Simulation summary

Q: What does r2SCAN give for a (10-12)-oriented surface of lead chlorapatite (ClO12P3Pb5) (outermost layer O (out of Pb2O), subsurface half a layer of Pb2O2, O, half a layer of Pb2P2O2, half a layer of Pb2O2, 2 Pb (out of Pb2O) and O, from the bulk band edges)?
A: The ionization potential is 6.3 eV.

Q: What does HSE06 give for the (010) monoclinic CaLa2O6Pt surface (No. 14) (outermost layer O, subsurface O and La, from the bulk band edges)?
A: The ionization potential is 5.8 eV.

Q: What does HSE06 give for the (01-11) trigonal Mg3Nb6O11 surface (No. 164) (outermost layer half a layer of Mg, subsurface Nb, from the bulk band edges)?
A: The ionization potential is 3.2 eV.

Task: estimate the r2SCAN result for the (0001) trigonal Ho2O2S surface (No. 164) (outermost layer O, subsurface Ho, from the bulk band edges) (remark: 4f levels left out).
Answer: ionization potential 5.6 eV

Task: estimate the HSE06 result for the (011) monoclinic BaMoO6Se surface (No. 14) (outermost layer O, subsurface half a layer of O and O, from the bulk band edges).
Answer: ionization potential 7.7 eV

Q: What does r2SCAN give for the (001) tetragonal CaO3Ti surface (outermost layer CaO, subsurface TiO2, from the bulk band edges)?
A: The ionization potential is 4.3 eV.

Task: estimate the r2SCAN+rVV10 result for the (001) tetragonal Cu2MgSnTe4 surface (No. 82) (outermost layer half a layer of CuSn, subsurface 2 Te, from the bulk band edges).
Answer: ionization potential 5.1 eV

Task: estimate the r2SCAN result for the (100) orthorhombic LaN5Si3 surface (No. 19) (outermost layer La (out of La2Si6), subsurface N (out of 3 N), N, 2 N (out of 3 N), N, LaSi6 (out of La2Si6) and N, from the bulk band edges).
Answer: ionization potential 4.5 eV

Task: estimate the HSE06 result for the (210) surface of GaAl3P4 (P-43m) (ending in half a plane of GaAl over 2 P, from the bulk band edges).
Answer: ionization potential 5.9 eV

Task: estimate the r2SCAN result for the (100) orthorhombic CuLa3O2S3 surface (No. 62) (outermost layer S, subsurface LaO, from the bulk band edges).
Answer: ionization potential 4.7 eV

Task: estimate the r2SCAN+U result for the (100) cubic O4TiV2 surface (No. 227) (outermost layer Ti, subsurface V2O4, from the bulk band edges).
Answer: ionization potential 3.5 eV

Task: estimate the r2SCAN result for the (010) orthorhombic GeLi2O3 surface (No. 36) (outermost layer O, subsurface 2 Li, from the bulk band edges).
Answer: ionization potential 7.0 eV

Q: What does r2SCAN give for the (001) monoclinic Ag2Ga2S3Te surface (No. 5) (outermost layer S, subsurface Ga, from the bulk band edges)?
A: The ionization potential is 6.0 eV.

Q: What does HSE06 give for the (100) monoclinic BLiO3Sr surface (No. 14) (outermost layer O, subsurface Li, from the bulk band edges)?
A: The ionization potential is 6.7 eV.

Q: What does HSE06 give for the (100) triclinic C10H18Cu2N4O10 surface (No. 2) (outermost layer H (out of CuH2C), subsurface H (out of HO2), N (out of NH), H (out of NH), 2 O (out of HO2), CuHC (out of CuH2C) and H, from the bulk band edges)?
A: The ionization potential is 6.4 eV.

Q: What does r2SCAN+U give for the (001) surface of BiNiO(AsO4) (P-1) (ending in half a plane of BiO over half a plane of BiO and O, from the bulk band edges)?
A: The ionization potential is 5.7 eV.

Task: estimate the r2SCAN result for the (10-12) trigonal As2SrZn2 surface (No. 164) (outermost layer half a layer of Sr, subsurface Zn, from the bulk band edges).
Answer: ionization potential 3.2 eV

Task: estimate the HSE06 result for the (010) monoclinic C2NiO4 surface (No. 14) (outermost layer 2 O, subsurface C, from the bulk band edges).
Answer: ionization potential 9.3 eV

Task: estimate the HSE06 result for the (010) surface of LaS2 (Pnma) (ending in S over La, from the bulk band edges).
Answer: ionization potential 6.0 eV

Q: What does r2SCAN+rVV10 give for the (001) tetragonal Ba4Hf3S10 surface (No. 139) (outermost layer S, subsurface Ba, from the bulk band edges)?
A: The ionization potential is 4.4 eV.

Q: What does HSE06 give for the (001) beta-Mg2O4Si surface (outermost layer half a layer of Mg2O8, subsurface Mg, from the bulk band edges)?
A: The ionization potential is 8.0 eV.

Task: estimate the HSE06 result for the (10-10) trigonal Ba2Mg12Sn7 surface (No. 147) (outermost layer Mg, subsurface Sn and Ba, from the bulk band edges).
Answer: ionization potential 3.1 eV

Q: What does HSE06 give for the (130) orthorhombic C3Ca3Cl2 surface (No. 63) (outermost layer Cl, subsurface Ca, from the bulk band edges)?
A: The ionization potential is 3.8 eV.

Task: estimate the r2SCAN+rVV10 result for the (10-11) rhombohedral BCl20Cs3Zr7 surface (No. 167) (outermost layer Cl, subsurface 2 Cl (out of ZrCl3), ZrCl2 (out of ZrCl4), ZrCl2 (out of ZrCl3) and Cl, from the bulk band edges).
Answer: ionization potential 5.3 eV